[DFT-LDA] β-Si3N4, neutral silicon vacancy defect (VSi), Si-rich case, periodic cell with 28 atoms (remark: doubtful: it includes the strain energy of another functional's geometry): E_form = 12.37 eV
[optB86b-vdW] ordered MoS0.5SeTe0.5 in P3m1, no. 156, neutral selenium on the tellurium site (SeTe), pure-element reservoirs, 24-atom supercell (remark: doubtful: it includes the strain energy of another functional's geometry): E_form = -0.91 eV
[r2SCAN meta-GGA] beta-WB in Cmcm, neutral B vacancy, 28-atom cell, W-rich (remark: doubtful: it includes the strain energy of another functional's geometry): E_form = -0.41 eV
[PET-OMat-S (machine-learned potential)] Al3 As2 Sb1 in I-4m2, no. 119, neutral arsenic vacancy defect (VAs), pure-element reservoirs, 30-atom supercell: E_form = 3.76 eV
[MACE-MPA-0 (machine-learned potential)] NbWTe4 in P-6m2, neutral W-on-Te antisite (next to 3 Nb), 24-atom cell, from the pure elements (remark: doubtful: it includes the strain energy of another functional's geometry): E_form = 4.97 eV
[DFT (PBEsol)] Ru in Fm-3m, neutral B interstitial, 36-atom cell, from the pure elements: E_form = -0.21 eV
[DFT (PBEsol)] Li3Ag in Fm-3m, neutral Li-on-Ag antisite, 32-atom cell, Li-rich: E_form = 0.11 eV
[PET-MAD-S 1.6 (machine-learned potential)] Sc2Ga2AlN5 in R-3m, neutral Ga-on-Al antisite, 40-atom cell, from the pure elements: E_form = 2.43 eV
[DFT (PBE)] ordered W0.25Mo0.75Se0.75Te1.25 in Pm, no. 6, neutral tellurium vacancy defect (VTe) (site 3 of 5), pure-element reservoirs, 24-atom supercell (remark: doubtful: it includes the strain energy of another functional's geometry): E_form = 2.12 eV
[DFT (PBE)] Bi2 Fe1 La1 O6 in R3, no. 146, neutral iron on the bismuth site (FeBi) (site 1 of 2), pure-element reservoirs, 30-atom supercell (remark: doubtful: it includes the strain energy of another functional's geometry): E_form = -0.04 eV
[DFT (PBEsol)] N2 S1 Zr2 in P6_3/mmc, no. 194, neutral zirconium self-interstitial (Zr_i), pure-element reservoirs, 40-atom supercell: E_form = 3.83 eV
[PET-OMat-S+D3(BJ) (machine-learned potential)] Se1 Sr3 Te2 in P-6m2, no. 187, neutral strontium vacancy defect (VSr) (next to 6 Te), pure-element reservoirs, 24-atom supercell: E_form = 5.56 eV
[vdW-DF-cx] K1 O1 S1 Y1 in Pmm2, no. 25, neutral yttrium on the potassium site (YK), pure-element reservoirs, 32-atom supercell (remark: doubtful: it includes the strain energy of another functional's geometry): E_form = -0.06 eV
[r2SCAN meta-GGA] C1 Hf1 N1 Nb1 in R3m, no. 160, neutral hafnium vacancy defect (VHf), pure-element reservoirs, 28-atom supercell: E_form = 3.83 eV
[rVV10] Cd1 O6 Sn5 in Pmm2, no. 25, neutral oxygen vacancy defect (VO) (site 4 of 4), pure-element reservoirs, 24-atom supercell: E_form = 3.13 eV
[DFT (PBEsol)] theta-Al2O3, neutral oxygen vacancy defect (VO) (site 3 of 3), O-rich case, periodic cell with 30 atoms: E_form = 6.61 eV
[DFT (PBE)] Hf2GeSiO8 in I-4, neutral Hf vacancy (site 2 of 2), 24-atom cell, from the pure elements: E_form = 16.39 eV
[r2SCAN meta-GGA] Si4 Ta1 Ti1 in F222, no. 22, neutral titanium vacancy defect (VTi), pure-element reservoirs, 36-atom supercell (remark: doubtful: it includes the strain energy of another functional's geometry): E_form = 4.08 eV
[DFT (PBEsol)] Al1 As2 Ga2 Sb1 in Imm2, no. 44, neutral arsenic vacancy defect (VAs) (next to 2 Al and 2 Ga), pure-element reservoirs, 30-atom supercell: E_form = 3.39 eV
[optB88-vdW] ordered W0.25Mo0.75S1.75Te0.25 in P3m1, no. 156, neutral hydrogen in an interstitial position (H_i), pure-element reservoirs, 36-atom supercell (remark: doubtful: it includes the strain energy of another functional's geometry): E_form = 0.66 eV
[DFT-LDA] Ge3Si3N8 in P3, neutral N vacancy (site 3 of 8), 28-atom cell, from the pure elements (remark: doubtful: it includes the strain energy of another functional's geometry): E_form = 6.23 eV
[DFT (PBEsol)] Hf1 Mo1 Pb2 S4 in P-6m2, no. 187, neutral hafnium vacancy defect (VHf), pure-element reservoirs, 32-atom supercell: E_form = 4.52 eV
[r2SCAN meta-GGA] Br1 C1 Y1 in C2/m, no. 12, neutral bromine on the carbon site (BrC), pure-element reservoirs, 24-atom supercell (remark: doubtful: it includes the strain energy of another functional's geometry): E_form = 3.12 eV
[MACE-MPA-0 (machine-learned potential)] Zn2HfSnO6 in R3, neutral Cu interstitial, 40-atom cell, from the pure elements: E_form = 3.06 eV